DFT (PBEsol) gives monoclinic Zr₃Ni₂Si₄ in C2/m a bulk modulus of 168 GPa.

r2SCAN meta-GGA gives a neutral V_Br center in a sheet of zinc bromide (36-atom supercell) a work function of 3.39 eV.

SCAN+rVV10 predicts that tetragonal ScAsS(100) in P4/nmm (thickness t = 7.3 Å) (remark: doubtful: it includes the strain energy of another functional's geometry) has a surface energy of 0.88 J/m2.

DFT (PBEsol) gives cubic YScAuAg(110) in F4̄3m (thickness t = 4.9 Å) (remark: doubtful) a density of states within about 0.2 eV of the Fermi level of 1.040 states/eV per atom.

r2SCAN meta-GGA gives Al substituting for As in Mn3As in P21/m (1 in 8) (remark: doubtful) a lattice constant a of 3.767 Å, a lattice constant b of 3.766 Å, a lattice constant c of 8.484 Å, a mean distance from the doped site to its 9 nearest neighbours of 2.614 Å and a change in volume per atom of -0.745 %.

DFT (PBEsol) predicts that a neutral V_In center (next to 3 N and 1 P) in monoclinic In₄Al₂N₃P₃ in Cm (36-atom supercell, referenced to the pure elements) has a defect formation energy of 2.70 eV.

r2SCAN meta-GGA gives tetragonal MgAg₂SnTe₄ in I4̄2m a volume of 33.6 Å³/atom.

r2SCAN+rVV10 predicts that Cl substituting for F (next to 1 Fe and 2 Mg) in MgFeF4 in C2/c (1 in 16) has a net spin moment of the cell of 16 μB and a largest spin moment on one atom of 3.719 μB.

DFT-LDA gives monoclinic indium(III) telluride in C2/m a density of states within about 0.4 eV of the Fermi level of 0.400 states/eV per atom.

rSCAN predicts that cubic aluminum(001) in Fm3̄m (thickness t = 8.0 Å) (remark: doubtful: the k-mesh, or the interpolation on it, may be too coarse) has a density of states within about 0.2 eV of the Fermi level of 0.374 states/eV per atom.

PET-OMat-S (machine-learned potential) predicts that tetragonal Ti₂Rh(001) in I4/mmm (thickness t = 4.8 Å) has a surface energy of 2.28 J/m2.

DFT-LDA predicts that kagome potassium vanadium antimonide has a density of states within about 0.4 eV of the Fermi level of 0.623 states/eV per atom.

DFT (PBEsol) gives monoclinic ZnSc₂SnN₄ in Pm (remark: doubtful) a static permittivity of 13.8.

PBEsol+DMFT gives a Be_Ru center in B20 RuGe in P2₁3 (25% Be-doped) a largest lasting moment of a d shell in the paramagnet of 0.067 μB and a largest instantaneous moment of a d shell of 1.445 μB.

MVS gives an ultrathin sheet of orthorhombic digallium pentatelluride in Cmc2₁ (2L) (remark: doubtful) an ionization energy of 5.32 eV.

r2SCAN+D3(BJ) predicts that an O_F center (site 3 of 3) in monoclinic VB₂F₈ in C2/m (12.5% O-doped) has a net spin moment of the cell of 2 μB and a largest spin moment on one atom of 1.581 μB.

rVV10 predicts that an ultrathin sheet of beta-arsenic telluride in R3̄m (1-layer slab) has a cleavage energy of 0.49 J/m2.

DFT (PBEsol) predicts that cubic strontium nitride fluoride(001) in Fd3̄m (thickness t = 5.3 Å) has an ionization energy of 2.33 eV.

HSE06 hybrid DFT predicts that the (10-11) surface of Pt2PdIn4 in R-3m (3.6 Å film) (remark: doubtful: the k-mesh, or the interpolation on it, may be too coarse) has a density of states within about 0.2 eV of the Fermi level of 0.377 states/eV per atom.

r2SCAN meta-GGA predicts that a neutral V_Se center in monoclinic CsMgAgSe₂ in C2/m (30-atom supercell, referenced to the pure elements) has a defect formation energy of 3.06 eV.

WC predicts that hexagonal CsSnSb(112̄0) in P6₃mc (thickness t = 4.5 Å) has an electron affinity of 1.72 eV.

r2SCAN meta-GGA predicts that a neutral V_W center in rhombohedral WMo₅N₆ in R32 (48-atom supercell) has a density of states within about 0.4 eV of the Fermi level of 0.488 states/eV per atom.

r2SCAN meta-GGA gives a neutral Al_As center (site 4 of 4) in triclinic Ga₃Al₂PAs₄ in P1 (30-atom supercell) a mean outward shift of the defect site's first shell of neighbours of 0.021 Å and a largest shift of a host atom of 0.044 Å.

PET-OMat-S (machine-learned potential) gives monoclinic Sr₃Cr₂O₈ in C2 a lowest optical phonon at the zone centre (negative if imaginary) of -50.34 cm⁻¹.